- monoclinic hafnium oxide, interstitial cobalt atom, charge +1, spin 1, about Ci symmetry, nucleus: Hf with 7 O at 2.08 to 2.26 Å and 1 Co at 2.48 Å, 2.48 Å from the atom with the most spin, mean of 2 alike: DD-PBE0 on HSE06 geometries (remark: hardly checked against measurements for such a metal; the isotropic part lacks core polarization) isotropic hyperfine coupling constant of ¹⁷⁷Hf -6.10 MHz, ¹⁷⁷Hf anisotropic hyperfine parameter b (A∥ = a + 2b) -0.48 MHz